First-principles data

Within DFT-PBEsol, tetragonal SnHgCuAgS₄ (space group I4̄) is found to have a heat of formation of -0.30 eV atom⁻¹.

trigonal SnZnF₆ (space group P312) was studied in PBEsol+D3(BJ), where its heat of formation equals -2.42 eV atom⁻¹.

monoclinic Ge₂PtSe₆ (space group C2/m) was studied in r²SCAN-L (remark: doubtful: it includes the strain energy of another functional's geometry), where its heat of formation equals -0.27 eV atom⁻¹.

MgCdSeS (space group Pc) was studied in DFT-PBEsol, where its heat of formation equals -0.89 eV atom⁻¹.

Sr4PtAu (space group P4/mmm) was studied in hybrid DFT (HSE06) (remark: doubtful: it includes the strain energy of another functional's geometry), where its heat of formation equals -0.56 eV atom⁻¹.

tetragonal Cu₄Ni₂Y (space group I4/mmm) was studied in DFT (r2SCAN), where its heat of formation equals -0.14 eV atom⁻¹.

rhombohedral Mo₃AsP₂ (space group R32) was studied in AM05 (remark: doubtful: it includes the strain energy of another functional's geometry), where its heat of formation equals -0.55 eV atom⁻¹.

hexagonal NiRuV (space group P6̄m2) was studied in DFT-PBEsol, where its heat of formation equals -0.08 eV atom⁻¹.

orthorhombic Tl₂H₂I₃Br (space group Fmm2) was studied in DFT-PBEsol, where its heat of formation equals -0.51 eV atom⁻¹.

tetragonal Mn₂NbTi (space group P4/mmm) was studied in r²SCAN+rVV10, where its heat of formation equals -0.11 eV atom⁻¹.

Within DFT-PBEsol, tetragonal Au₂Pt (space group I4/mmm) is found to have a heat of formation of 0.04 eV atom⁻¹.

rhombohedral Al₄NAs₂P (space group R3m) was studied in DFT-PBEsol, where its heat of formation equals -0.44 eV atom⁻¹.

Within MACE-MPA-0 (machine-learned potential), Ba2LiAgP2 (space group C2/m) is found to have a heat of formation of -0.83 eV atom⁻¹.

Within MACE-MPA-0 (machine-learned potential), Ti2ZnNi3Al2 (space group P-4m2) is found to have a heat of formation of -0.51 eV atom⁻¹.

Within DFT (r2SCAN), rhombohedral B₄PSb₃ (space group R3m) is found to have a heat of formation of 0.23 eV atom⁻¹.

Within hybrid DFT (HSE06), tetragonal Ti₆Si₂C (space group P4/mmm) is found to have a heat of formation of -0.59 eV atom⁻¹.